{"formula": "oxygen vacancy near the interface between Al₂O₃ and As-terminated In₀.₅Ga₀.₅As(001)", "case": "5.2 Å into the amorphous Al2O3 from interface 1, the upper As-terminated (001) face of In0.5Ga0.5As against Al2O3, total charge 0, reaction: the O vacancy + H2 → 2 H on its cations", "xc": "r2SCAN+rVV10", "remark": "one path at one site in one model; not checked against measurements", "energy of the initial state relative to the neutral site alone and H2 in the gas [eV]": 0.42, "energy of the transition state relative to the neutral site alone and H2 in the gas [eV]": 0.84, "energy of the final state relative to the neutral site alone and H2 in the gas [eV]": -0.99}
{"formula": "V_O near the interface of orthorhombic Hf₀.₅Zr₀.₅O₂ with its (100) face on amorphous Al₂O₃", "case": "5.9 Å into the orthorhombic Hf0.5Zr0.5O2 from interface 1, total charge 0, reaction: among the atoms of the O vacancy + H2, a step that breaks Zr-H and Hf-H and forms Hf-H", "xc": "r2SCAN meta-GGA", "remark": "one path at one site in one model; the start was held apart, and is no minimum; not checked against measurements", "energy of the initial state relative to the neutral site alone and H2 in the gas [eV]": -0.34}
{"formula": "oxygen vacancy near the interface between amorphous Al₂O₃ and SnO(001)", "case": "2.7 Å into the amorphous Al2O3 from interface 1, total charge 0, reaction: the O vacancy + H2 → 2 H on its cations", "xc": "RPBE", "remark": "one path at one site in one model; not checked against measurements", "energy of the initial state relative to the neutral site alone and H2 in the gas [eV]": 0.25, "energy of the transition state relative to the neutral site alone and H2 in the gas [eV]": 0.80}
{"formula": "HfSiO₄/Si(001) interface with a nearby oxygen vacancy", "case": "2.7 Å into the amorphous HfSiO4 from interface 1, the upper (001) face of Si against HfSiO4, total charge 0, reaction: the O vacancy + H2 → 2 H on its cations", "xc": "RPBE", "remark": "one path at one site in one model; not checked against measurements", "energy of the initial state relative to the neutral site alone and H2 in the gas [eV]": 0.48, "energy of the transition state relative to the neutral site alone and H2 in the gas [eV]": 1.23}
{"formula": "oxygen vacancy near the a-HfO₂/a-SiO₂ interface (model 2)", "case": "5.3 Å into the amorphous SiO2 from interface 1, total charge 0, reaction: Si-Si + H2 → Si-H + H-Si", "xc": "r2SCAN+rVV10", "remark": "one path at one site in one model; not checked against measurements", "energy of the initial state relative to the neutral site alone and H2 in the gas [eV]": -0.05, "energy of the transition state relative to the neutral site alone and H2 in the gas [eV]": 1.75, "energy of the final state relative to the neutral site alone and H2 in the gas [eV]": -1.21}
{"formula": "regular Si-O bond near the interface of SiO₂-covered polar Al₀.₂₅Ga₀.₇₅N faces", "case": "1.4 Å into the amorphous SiO2 from interface 2, the N face, (000-1), of Al0.25Ga0.75N against SiO2, total charge 0, reaction: Si-O + H2 → Si-H + H-O", "xc": "r2SCAN+rVV10", "remark": "one path at one site in one model; the bonds that change differ from those named; the reactants have a lower arrangement; not checked against measurements", "energy of the initial state relative to the neutral site alone and H2 in the gas [eV]": -0.08}
{"formula": "a regular Ga-O bond near the interface of Al2O3 on Al0.25Ga0.75N(0001)", "case": "0.1 Å into the amorphous Al2O3 from interface 1, the Ga face, (0001), of Al0.25Ga0.75N against Al2O3, total charge 0, reaction: Ga-O + H2 → Ga-H + H-O", "xc": "HISS", "remark": "one path at one site in one model; not checked against measurements", "energy of the initial state relative to the neutral site alone and H2 in the gas [eV]": 1.78, "energy of the transition state relative to the neutral site alone and H2 in the gas [eV]": 2.61, "energy of the final state relative to the neutral site alone and H2 in the gas [eV]": 2.14}
{"formula": "regular Ga-O bond near the interface of Al₂SiO₅ on GaN(0001)", "case": "0.1 Å into the amorphous Al2SiO5 from interface 1, the Ga face, (0001), of GaN against Al2SiO5, total charge 0, reaction: Ga-O + H2 → Ga-H + H-O", "xc": "HISS", "remark": "one path at one site in one model; not checked against measurements", "energy of the initial state relative to the neutral site alone and H2 in the gas [eV]": 0.85, "energy of the transition state relative to the neutral site alone and H2 in the gas [eV]": 2.06}